* Br/Si(111), coverage 10.4 Br nm⁻², adsorbed on the clean 2×2 adatom/rest-atom reconstruction, 1.53 nm² cell: r2SCAN+rVV10 (remark: a rebuilt layer, which a real surface needn't reach; this method missed its lab check on level shifts) shift of the vacuum level from the unmodified surface (against the potential deep in the slab) 0.78 eV
* amorphous In-Ga-Zn-O (In:Ga:Zn = 10:1:1), O atom (bonded to 3 In and 1 Zn; 2.99 Å from the defect) at interstitial H (charge -1; as a hydroxyl; nearest metals In at 2.6 Å, In at 2.6 Å, In at 2.8 Å, In at 2.9 Å and Zn at 2.9 Å): r²SCAN (remark: such values missed their lab check; a learned potential made the glass; metals trap two of the electrons, and in HSE06 such forms are almost never as stable as charge +1; includes a lasting rearrangement of the glass) quadrupole coupling C_Q of ¹⁷O -2.56 MHz, field-gradient asymmetry η 0.63
* amorphous Ga-Zn oxide (Ga:Zn = 5:1), O atom (bonded to 2 Ga and 1 Zn; 3.27 Å from the defect) at an O vacancy holding two H (charge +2; as one H on metal and a hydroxyl; the missing O was bonded to 3 Ga; nearest metals Ga at 1.8 Å, Ga at 1.8 Å, Ga at 2.5 Å, Ga at 3.3 Å and Ga at 3.4 Å): r²SCAN (remark: such values missed their lab check; a learned potential made the glass; the sign means little, as η is near 1) quadrupole coupling C_Q of ¹⁷O -3.67 MHz, field-gradient asymmetry η 0.98
* α-cristobalite SiO2(101) with 4.9 single silanols per nm², reaction Zn-O-H* + Zr(NMe2)4 → Zn-O-Zr(NMe2)3* + HNMe2 (next cycle's ligand exchange; following O-H* + ZnMe2 → O-ZnMe* + CH4 and then O-ZnMe* + H2O → O-Zn(OH)* + CH4; the grafted Zn is bonded to one O and one OH of the surface), 1.63 nm² cell: rev-vdW-DF2//r2SCAN+rVV10 (remark: not checked against measurements) adsorption energy before reaction (negative if bound) -1.69 eV, reaction energy (from the separated reactants to the separated products) -1.44 eV, reaction energy (from the separated reactants to the adsorbed products, before desorption) -2.65 eV, desorption energy of the gaseous product 1.21 eV
* beta-Ga2O3, vacancy–Ca complex (V_Ga–Ca_Ga), charge -1, spin 1/2, on the Ga site with 4 O at a mean 1.84 Å and the Ga site with 6 O at a mean 2.00 Å, about C1 symmetry, nucleus: Ga with 4 O at 1.83 to 1.85 Å, 3.96 Å from the atom with the most spin: DD-PBE0 on HSE06 geometries (remark: the isotropic part lacks core polarization) isotropic ⁶⁹Ga hyperfine coupling a 4.40 MHz, axial ⁶⁹Ga hyperfine coupling b (A∥ = a + 2b) 0.95 MHz
* SiCl4 on silicon-terminated tetragonal MoSi2(112) with a pre-existing CO coverage of 8.1 per nm², 1.24 nm² cell: rev-vdW-DF2 (remark: the surface itself rearranges; the layer rearranges into a lower form than its reference; an adsorbed state may be short-lived; the layer has a lower arrangement that the search missed; may include a further rebuilding of the surface) net Bader charge on the adsorbate 0.02 e, work function change on adsorption -0.09 eV, highest harmonic wavenumber of the adsorbate 588 cm-1
* OH-terminated m-ZrO2(-111) (4.5 bridging OH nm⁻²), Al atom (bonded to 2 C and Cl, and to 2 O of the surface) of intact adsorbed AlMe2Cl, coverage 0.75 per nm²: r2SCAN ΔSCF on r2SCAN+rVV10 geometries (remark: not checked against measurements; partly dissociated, with a bond stretched by over 18%; a bond of the surface opens) core-level Al 2p3/2 binding-energy shift (relative to Al bonded to 2 C and Cl in gaseous AlMe2Cl) -2.71 eV, initial-state part of the Al 2p3/2 shift (relative to Al bonded to 2 C and Cl in gaseous AlMe2Cl) -1.27 eV, final-state (screening) part of the Al 2p3/2 shift (relative to Al bonded to 2 C and Cl in gaseous AlMe2Cl) -1.44 eV
* pristine α-Al2O3(0001), ordered monolayer of the phosphonic acid C7H9O3P (R-PO(OH)2 → RPO3H* + H*, R = benzyl, H* on a surface anion), 3.41 molecules per nm², 2 per cell: rev-vdW-DF2 (remark: this kind of calculation missed its lab check; such changes were mostly too negative; protons moved, so the layer isn't quite the equation's product; includes a rearrangement of the surface) change in work function on coating (the step in the vacuum level, with no band bending) -0.26 eV
* Ni(acac)2 adsorbed on Al/Ni-terminated NiAl(110) precovered with 4.9 C2H5 per nm², 1.64 nm² cell, acac: acetylacetonate: rev-vdW-DF2 (remark: this method missed its lab check on clean surfaces) adsorption energy (negative if bound) -0.75 eV
* amorphous In-Zn oxide (In:Zn = 1:3), O atom (bonded to 2 In and 2 Zn; to 1 In and 2 Zn without the defect; 3.82 Å from the defect) at an O vacancy holding one H (charge -1; as H on metal; the missing O was bonded to 3 In and 1 Zn; nearest metals Zn at 1.8 Å, In at 1.9 Å, Zn at 2.0 Å, In at 2.8 Å and In at 3.7 Å): r²SCAN (remark: such values missed their lab check; a learned potential made the glass; it may ionize in a larger cell; metals trap two of the electrons, and in HSE06 such forms are almost never as stable as charge +1; includes a lasting rearrangement of the glass) quadrupole coupling C_Q of ¹⁷O 1.73 MHz, field-gradient asymmetry η 0.49
* Cu (space group Fm-3m), solute Au on the (100) surface, unreconstructed, with the step along [011], on the vicinal (9 -1 1) surface with terraces 11.4 Å wide, one Au per 7.6 Å of step, with Au in place of a step-edge Cu atom: GGA-PBEsol (remark: converged only to about 0.04 eV) change in the work function from the clean surface's 0.10 eV
* amorphous In-Ga-Zn oxide (In:Ga:Zn = 3:2:1), O atom (bonded to 3 In and 1 Ga; 2.68 Å from the defect) at an O vacancy holding one H (charge -1; as H on metal; the missing O was bonded to 3 In; nearest metals In at 1.9 Å, In at 2.0 Å, In at 2.4 Å, In at 3.0 Å and Ga at 3.5 Å): r²SCAN (remark: such values missed their lab check; a learned potential made the glass; metals trap two of the electrons, and in HSE06 such forms are almost never as stable as charge +1; the sign means little, as η is near 1) quadrupole coupling C_Q of ¹⁷O 1.99 MHz, field-gradient asymmetry η 0.96
* wurtzite GaN (space group P63mc, no. 186), N–Sn complex (N_i–Sn_Ga), in its lowest form at each charge: DD-r2SCAN (remark: the pair may not be bound; not checked against measurements) relaxation volume (charge +1, Fermi level at the valence band top) 18.5 Å³, relaxation volume (charge +1, Fermi level at the conduction band bottom) 24.5 Å³, slope of the formation energy with tensile biaxial strain in the (001) plane (charge +1, Fermi level at the valence band top) -450 meV/%, slope of the formation energy with tensile strain under uniaxial stress along [100] (charge +1, Fermi level at the valence band top, minimum over orientations) -211 meV/%, slope of the formation energy with tensile strain under uniaxial stress along [100] (charge +1, Fermi level at the valence band top, maximum over orientations) -77 meV/%
* Al2O3/GaN(0001), N atom (bonded to 3 Ga at 1.83 to 1.85 Å; 2.2 Å from the defect's centre; 1.3 Å into the GaN from the interface at the Ga face (0001) of GaN) at a Ga vacancy (charge -3; 3.4 Å into the GaN from the interface at the Ga face (0001) of GaN) in a stack: PBEsol ΔSCF on HSE06 geometries (remark: atoms' shifts narrowly missed their lab check; one small model of the interface; the glass has partly ordered; includes a wider rearrangement of the stack) core-level N 1s binding-energy shift (relative to the mean line inside the GaN without the defect) -2.12 eV, initial-state part of the N 1s shift (relative to the mean line inside the GaN without the defect) -2.29 eV, final-state (screening) part of the N 1s shift (relative to the mean line inside the GaN without the defect) 0.17 eV
* Zr in place of one Al atom 4.1 Å below the Al/Co-terminated CoAl(110) surface: BEEF-vdW on rescaled rev-vdW-DF2 geometries (remark: the same calculation in rev-vdW-DF2 missed its lab check on pure metals) substitution energy (Zr taken from solid Zr, Al returned to solid Al) 0.95 eV
* amorphous In-Zn mixed oxide with a molar In-to-Zn ratio of 5:1, O atom (bonded to 3 In and 1 Zn at 1.92 to 2.44 Å), defect-free, quenched sample 7: r²SCAN (remark: such values missed their lab check; a learned potential made the glass) quadrupole coupling C_Q of ¹⁷O 2.87 MHz, field-gradient asymmetry η 0.52
* reaction Al(CH3CH(CH2)CH3)(dmap)* → Al(dmap)* + CH3CH(CH2)CH3* on Al/Cu-terminated θ-CuAl2(101), dmap: 1-dimethylamino-2-propoxide: harmonic transition-state theory on r2SCAN+rVV10//rev-vdW-DF2 (remark: the same calculation in rev-vdW-DF2 missed its lab check on barriers) log10 of the forward rate constant in s⁻¹ (200 °C) 2.1, log10 of the forward rate constant in s⁻¹ (300 °C) 4.0, log10 of the forward rate constant in s⁻¹ (400 °C) 5.3, log10 of the backward rate constant in s⁻¹ (300 °C, per site at unit coverages) 4.0
* luzonite Ga3AlAs4 (space group P-43m), Re on Ga's site, an ordered alloy: HSE highest stable charge 1 e
* the gas-phase ligand exchange SiH3N(CH3)2 + Si(CH3)3(N(CH3)2) → SiH2(N(CH3)2)2 + SiH(CH3)3: ωB97X-D3(BJ) Si-N distance (new bond in the first product) 1.71 Å, Si-N Mayer bond order (new bond in the first product) 1.12, Hirshfeld charge on the Si in the first product 0.38 e, Si-H distance (new bond in the second product) 1.49 Å, Si-H Mayer bond order (new bond in the second product) 0.94, Hirshfeld charge on the Si in the second product 0.36 e
* amorphous In-Ga-Zn-O (In:Ga:Zn = 1:3:2), O atom (bonded to 2 Ga and 2 Zn; 3.50 Å from the defect) at interstitial H (charge +1; as a hydroxyl; nearest metals Zn at 2.2 Å, Zn at 2.4 Å, In at 2.6 Å, Zn at 2.6 Å and Ga at 2.9 Å): HSE06 on r2SCAN geometries (remark: such values missed their lab check; a learned potential made the glass) quadrupole coupling C_Q of ¹⁷O -2.22 MHz
* a-HfO2 (6.7 OH/nm²), C atom (bonded to 2 H and O, and to O of the surface) of intact adsorbed HCHO, coverage 0.84 per nm²: HSE06 ΔSCF on r2SCAN+rVV10 geometries (remark: its lab check passed, but had no case like this; one small patch, and a learned potential made the glass; at best metastable, as a reacted form is lower; a bond of the surface opens) core-level C 1s binding energy (from the vacuum level of the adsorbate-free surface, calibrated to one measured line) 293.21 eV
* one Sn adatom on a θ-TaN(0001) slab whose next N layer is wholly NH: RPBE (remark: the same calculation in r2SCAN+rVV10 missed its lab check on barriers; an idealized termination) hopping diffusion barrier in the easiest direction 0.383 eV
* gas-phase ligand exchange between Ti(CH3)Cl3 and Al(C2H5)3 to form Ti(C2H5)Cl3 and Al(C2H5)2(CH3): PBE0-D3(BJ)//ωB97X-D3(BJ) (remark: not checked against measurements) transition-state enthalpy at 298 K (relative to the separated reactants, singlet path, step 1 of 2) 7.3 kJ/mol
* gaseous ScCl2(NHtBu), name: (tert-butylamido)dichloroscandium: ωB97M-V//ωB97X-D3(BJ) (remark: not checked against measurements) vertical ionization energy 9.15 eV, adiabatic ionization energy (the cation is rearranged) 8.29 eV, vertical electron affinity 0.87 eV, adiabatic electron affinity 1.16 eV, anion vertical detachment energy 1.37 eV
* gaseous NbF3, name: niobium trifluoride: G0W0@ωB97X-D3(BJ)//ωB97X-D3(BJ) (remark: not checked against measurements; a ground state's spin is unsure) binding energy of occupied level 7 (counted from the highest, with levels of like energy grouped) 15.9 eV, binding energy of occupied level 8 (counted from the highest, with levels of like energy grouped) 16.6 eV, binding energy of occupied level 9 (counted from the highest, with levels of like energy grouped) 16.9 eV, binding energy of occupied level 10 (counted from the highest, with levels of like energy grouped) 35.5 eV, binding energy of occupied level 11 (counted from the highest, with levels of like energy grouped) 36.6 eV
* HfCp(NMe2)3 adsorbed on bare In0.5Ga0.5As(110), coverage 0.51 per nm², intact: rev-vdW-DF2//r2SCAN+rVV10 (remark: the same calculation in r2SCAN+rVV10 missed its lab check; the alloy is an ordered stand-in) adsorption energy (negative if bound) -1.06 eV
* fluorinated bixbyite In2O3(111), with 3.4 bridging F per nm², F atom (in F5Mo; bonded to Mo, and to In of the surface; F-Mo 2.08 Å, F-surface In 2.12 Å) of reacted MoF6 (split into F5MoO (with O from the slab, on In) and F (on In)), coverage 0.56 per nm²: r2SCAN ΔSCF on r2SCAN+rVV10 geometries (remark: its lab check passed, but had no case like this; other products may be lower) core-level F 1s binding energy (from the vacuum level of the adsorbate-free surface, calibrated to one measured line) 690.38 eV
* TiC (space group Fm-3m), Ar trapped at a vacancy of C, Ar next to 6 Ti and 12 C: PBEsol on rescaled r2SCAN geometries (remark: not checked against measurements; the lowest interstitial has a host atom off its site, which may take a high barrier to reach) binding energy of interstitial Ar to the vacancy (positive if they attract, without zero-point energy) 3.56 eV, binding energy of interstitial Ar to the vacancy (positive if they attract, with zero-point energy from r2SCAN) 3.56 eV
* ZnF2(110), reaction Zn(tfac)2* → Zn vacancy + Zn(tfac)2(g) (tfac = trifluoroacetylacetonate) at a top Zn atom (originally bonded to 5 F), 1.65 nm² cell: RPBE//r2SCAN+rVV10 (remark: not checked against measurements; a state may be metastable) desorption energy of the etch product -1.30 eV
* a single Zn adatom at an A step (with a square microfacet) of Os(0001): r2SCAN+rVV10 energy at the step's foot relative to the terrace -1.086 eV
* bare rutile TiO2(110), reaction ZnEt2 → ZnEt* + Et* (dissociative adsorption), 1.15 nm² cell: r2SCAN+rVV10 (remark: this method missed its lab check on barriers; sensitive to the slab's thickness) activation barrier (from the adsorbed state) 0.26 eV, transition-state energy (relative to the separated reactants) -0.77 eV, reverse barrier 0.71 eV, overall barrier (largest rise from any state to a later one) 0.26 eV
* the gas-phase addition OsO4 + N2H4 → OsO3(NH2NH)(OH): transition-state theory with Eckart tunneling on CCSD(T)//ωB97X-D3(BJ) (remark: not checked against measurements; part of the path wasn't followed, so the barrier may be higher; may be far slower at low pressure; its basis overbinds saddles with such heavy atoms, so the barrier is probably too low) log10 of the rate constant in cm³ molecule⁻¹ s⁻¹ (100 °C, high-pressure limit) -27.2, log10 of the rate constant in cm³ molecule⁻¹ s⁻¹ (200 °C, high-pressure limit) -24.4, log10 of the rate constant in cm³ molecule⁻¹ s⁻¹ (300 °C, high-pressure limit) -22.5, log10 of the rate constant in cm³ molecule⁻¹ s⁻¹ (400 °C, high-pressure limit) -21.1